Calculated properties

Compound, Case, Functional, Remark, Oxygen-17 quadrupolar coupling C_Q [MHz], Quadrupolar asymmetry
a-InGaZnO4 at a low density of 5.53 g/cm³, "O atom (of a hydroxyl; neighbours Zn at 1.93 Å (which has 4 O), Zn at 1.98 Å (5 O); H at 0.973 Å; 0.97 Å from the defect) at interstitial H (charge -1; as a hydroxyl; nearest metals Zn at 2.4 Å, Zn at 2.6 Å, In at 2.8 Å, Zn at 3.2 Å and In at 3.3 Å)", LAK on r²SCAN geometries, "such values missed their lab check; a learned potential made the glass; metals trap two of the electrons, and in HSE06 such forms are almost never as stable as charge +1", -6.36, 0.61